{"compound": "Pt(111)/w-Al0.67Sc0.33N(0001)/Pt(111) capacitor in short circuit", "system": "8 cation planes thick, ordered alloy with zigzag chains of the rarer cation, fcc Pt strained to fit the film, single domain, with 1 N added for each outermost cation at its top interface, polarized away from the top interface", "method": "RPBE on r²SCAN+rVV10 geometries", "remark": "not checked against measurements; an interface reacted", "Φ_n(top interface) − Φ_n(stoichiometric top interface) [eV]": 0.35}
{"compound": "rock-salt MgO with 1 Be for Mg in 16 formula units", "system": "(111) film at 0% biaxial strain, space group R3m, pseudocubic axes a ≤ b ≤ c", "method": "r²SCAN+rVV10", "remark": "not checked against measurements", "lattice constant a [Å]": 4.175, "b lattice parameter [Å]": 4.175, "cell parameter along the c axis [Å]": 4.175, "volume per f.u. [Å^3]": 18.19, "largest absolute difference between a cell angle and 90° [°]": 0.2}
{"compound": "surface reaction N2O_ads → N2_ads + O_ads on single-crystal Ru(0001)", "method": "optB88-vdW//rev-vdW-DF2", "remark": "the same calculation in rev-vdW-DF2 missed its lab check", "reaction barrier measured from the adsorbed reactant [eV]": 0.04, "E_a,app (from the gas-phase reactant) [eV]": -1.17}
{"compound": "2×1-reconstructed Si0.5Ge0.5(100) surface, one H per dimer atom", "system": "etch step (*Ge)2(*SiH)GeH + HCl(g) → (*Ge)2(*SiH)GeCl + H2(g) (HCl replacing H), cell area 1.22 nm²", "method": "transition-state theory on HSE06-D3(BJ)//r²SCAN+rVV10", "remark": "r2SCAN+rVV10 missed its lab check on barriers; one random arrangement of the alloy", "log10 of the reaction rate per free site (s⁻¹) from the gas at 1 Torr and 25 °C": -13.0, "log10 of the reaction rate per free site (s⁻¹) from the gas at 1 Torr and 250 °C": -5.9, "log10 of the reaction rate per free site (s⁻¹) from the gas at 1 Torr and 600 °C": -2.0, "log10 k (k in s⁻¹) at 25 °C, starting from the adsorbed state": -7.6, "log10 k (k in s⁻¹) at 250 °C, starting from the adsorbed state": 1.0}
{"compound": "Cu", "space_group": "Fm-3m", "system": "Ge on Cu's site at the coherent twin boundary on (111)", "method": "RPBE on r²SCAN geometries", "remark": "not checked against measurements", "segregation energy at the site closest to the fault plane (negative = bound) [eV]": -0.051}
{"compound": "wurtzite ZnO", "space_group": "P63mc", "system": "vacancy of O next to a vacancy of O, net spin 1 μB at charge +1 and 0 μB at charge 0", "method": "HISS", "remark": "one charge is never the lowest (negative U); the pair isn't bound at some charges; such barriers missed their lab check, and real ones can be far lower", "Marcus activation energy for electron capture by the defect in charge state +1 [eV]": 0.00, "nonradiative hole capture barrier in the Marcus approximation, charge state 0 before capture [eV]": 0.30}
{"compound": "inward diffusion of N at the ferromagnetic Co(0001) surface", "system": "2.1 N nm⁻², initial state: lowest-energy site ≤ 2.15 Å deep, final state: lowest-energy site 2.15–4.3 Å deep", "method": "rev-vdW-DF2 + harmonic transition-state theory", "log10 k (k in s⁻¹) at 200 °C": -2.8, "log10 k (k in s⁻¹) at 300 °C": -0.1, "log10 k (k in s⁻¹) at 400 °C": 1.8}
{"compound": "initially bare AlN(10-10), after adsorbing 1.1 HBr per nm²", "system": "0.93 nm² cell", "method": "r²SCAN+rVV10", "pre-modification mean Bader charge of surface Al that becomes bonded to 1 added Br [e]": 2.43, "q_Al from Bader analysis, averaged over surface Al with 1 bonded added Br, after modification [e]": 2.48, "mean interatomic distance, prior to modification, along the Al–N back bonds that stay intact, for surface Al binding 1 added Br [Å]": 1.810, "mean Al–N back-bond length after modification, intact back bonds of surface Al bonded to 1 added Br [Å]": 1.886}
{"compound": "CO adsorbed on single-layer MoS2 without a substrate", "system": "adsorbed without dissociation, 0.72/nm²", "method": "RPBE-D3//r²SCAN+rVV10", "remark": "not checked against measurements", "E_ad (negative values indicate attraction to the surface) [eV]": -0.13}
{"compound": "hydroxylated α-Al2O3(1-102) (4.1 terminal OH/nm², 4.1 bridging OH/nm²)", "system": "band of the Al-O stretch of OH bonded to Al (mixed with the motion of the slab's own bonds; 5 modes per cell), simulation cell of 1.2 nm²", "method": "r²SCAN+rVV10", "remark": "such values missed their lab check in r2SCAN+rVV10", "intensity-weighted mean harmonic frequency [1/cm]": 686, "harmonic band position after H → D exchange [1/cm]": 679}
{"compound": "an O vacancy with added 2 H near the interface of amorphous HfO2 on amorphous InGaZn4O7", "system": "0.6 Å into the amorphous InGaZn4O7 from interface 1", "method": "HSE06", "remark": "one site in one model", "net magnetic moment (spin only) in charge state +1 [μB]": 1, "peak single-atom spin from Hirshfeld population analysis, on Ga, in the +1 charge state [μB]": 0.40}
{"compound": "EI fragmentation of gaseous Sb(SiH3) to Sb⁺ (Sb(SiH3) + e⁻ → Sb⁺ + SiH3 + 2e⁻)", "method": "r²SCAN-D4//ωB97X-D3(BJ)", "remark": "not checked against measurements; an atom's spin-orbit lowering may be too small", "thermochemical reaction threshold ΔE(0 K) [eV]": 11.03}